DFT results

With r2SCAN+rVV10, we obtain for defect chalcopyrite zinc thiogallate a rigidity modulus of 33 GPa and a Young's modulus of 82 GPa.

With r2SCAN meta-GGA, we obtain for AlNdO4Sr (I4mm, tetragonal) a rigidity modulus of 100 GPa and a Young's modulus of 250 GPa.

Calculations on MoRe3 (Fm-3m, cubic) with r2SCAN meta-GGA yield a rigidity modulus of 130 GPa and a Young's modulus of 349 GPa.

Calculations on GaMgO4V (P4122, tetragonal) with r2SCAN+U yield a rigidity modulus of 95 GPa and a Young's modulus of 244 GPa.

Calculations on AgGaS3Zn (Cm, monoclinic) with r2SCAN+rVV10 yield a rigidity modulus of 25 GPa and a Young's modulus of 68 GPa.

With r2SCAN meta-GGA, we obtain for half-Heusler AsIrZr a rigidity modulus of 68 GPa and a Young's modulus of 179 GPa.

Calculations on As3GaIn2 (I-4m2, tetragonal) with r2SCAN meta-GGA yield a rigidity modulus of 33 GPa and a Young's modulus of 84 GPa.

With r2SCAN meta-GGA, we obtain for calcium ferrite-type magnesium aluminate (Pnma, orthorhombic) a rigidity modulus of 133 GPa and a Young's modulus of 331 GPa. In experiments on MgAl2O4 (spinel, Fd-3m), the shear modulus is 107.2 GPa (single crystal, 298 K, Hill average from single-crystal elastic constants, ultrasonic pulse) and the Young's modulus is 280 GPa (approximate, transparent ceramic).

With r2SCAN meta-GGA, we obtain for BBaF2GaO3 (P-62c, hexagonal) a rigidity modulus of 42 GPa and a Young's modulus of 107 GPa.

Calculations on Mn8Rh (I4/mmm, tetragonal) with r2SCAN meta-GGA yield a rigidity modulus of 51 GPa and a Young's modulus of 129 GPa.

With r2SCAN meta-GGA, we obtain for Mo5Ta7 (P4/mmm, tetragonal) a rigidity modulus of 63 GPa and a Young's modulus of 174 GPa.

Calculations on CdClHgP (Pmma, orthorhombic) with r2SCAN+rVV10 yield a rigidity modulus of 11 GPa and a Young's modulus of 29 GPa.

With r2SCAN meta-GGA, we obtain for NiO4Sb (I41md, tetragonal) a rigidity modulus of 94 GPa and a Young's modulus of 243 GPa.

With r2SCAN meta-GGA, we obtain for In2P4Sr3 (Pnnm, orthorhombic) a rigidity modulus of 30 GPa and a Young's modulus of 74 GPa.

With r2SCAN+U, we obtain for Sr2CoGe2O7 (P-421m) a rigidity modulus of 35 GPa and a Young's modulus of 92 GPa.

With r2SCAN meta-GGA, we obtain for AgPt (P-6m2, hexagonal) a rigidity modulus of 59 GPa and a Young's modulus of 160 GPa.

With r2SCAN+rVV10, we obtain for BrSbSr2 (R-3m, rhombohedral) a rigidity modulus of 16 GPa and a Young's modulus of 40 GPa.

With r2SCAN+rVV10, we obtain for 1T-LiSe2Ti a rigidity modulus of 41 GPa and a Young's modulus of 100 GPa.

Calculations on Os3Sn7 (Im-3m) with r2SCAN meta-GGA yield a rigidity modulus of 37 GPa and a Young's modulus of 103 GPa.

With r2SCAN meta-GGA, we obtain for W3Mo (Fm-3m) a rigidity modulus of 153 GPa and a Young's modulus of 395 GPa.

Calculations on CaZrV2O8 (I-4m2) with r2SCAN meta-GGA yield a rigidity modulus of 57 GPa and a Young's modulus of 151 GPa.

With r2SCAN meta-GGA, we obtain for cadmium oxalate (CdC2O4) (P21/c, monoclinic) a rigidity modulus of 27 GPa and a Young's modulus of 70 GPa.

Calculations on Al3As2CuSe2 (P-4m2, tetragonal) with r2SCAN+rVV10 yield a rigidity modulus of 37 GPa and a Young's modulus of 94 GPa.

With r2SCAN+rVV10, we obtain for AsSe2 (C2, monoclinic) a rigidity modulus of 9 GPa and a Young's modulus of 24 GPa.